Computed values

Q: What does DFT-PBEsol give for tetragonal SrPbTi2O6 in P4/mmm?
A: The lattice parameter a is 3.908 angstrom, the lattice constant c is 7.822 angstrom, the calculated density is 6.765 g/cm3 and the mean nearest-neighbour (NN) spacing is 2.111 angstrom.

Task: estimate the DFT-PBE result for orthorhombic SrCa2Cr6Ge6 in Immm.
Answer: volume 18.7 Å^3/atom